- solid Sr(C12H26O6)(hfac)2 (C12H26O6 has SMILES COCCOCCOCCOCCOCCOC), molecular solid in C2/c, primitive cell of 4 formula units, assumed to pack like the corresponding barium compound: rev-vdW-DF2 mean Sr-O bond length 2.707 Å, shortest intermolecular H-H contact 2.05 Å, shortest intermolecular F-H contact 2.36 Å, shortest intermolecular O-H contact 2.45 Å